Compound & Symmetry & System & Theory & Remark & Result \\
\hline
magnesium titanium oxide (MgTi₃O₆) & - & (112̄0) thin film, ~8 Å thick, indexed on the ordered crystal's axes & HSE06 & - & conduction band minimum below the vacuum level 3.67 eV \\
SnTiO3 & P-1 & Ga substituting for Ti, 1 in 6 & MS-B86bl & doubtful: it includes the strain energy of another functional's geometry & ΔE_sub 5.01 eV \\
rhombohedral ordered CoGe₀.₅Si₀.₅ & R3 & neutral point defect V_Ge (site 2 of 2), pure-element reservoirs, 32-atom supercell & LDA & doubtful: it includes the strain energy of another functional's geometry & defect formation enthalpy ΔHf 2.03 eV \\
orthorhombic CdCu₂GeS₂Te₂ & Fmm2 & point defect As_S, on 1 of 8 sublattice sites & r2SCAN & - & ΔE_sub 1.11 eV \\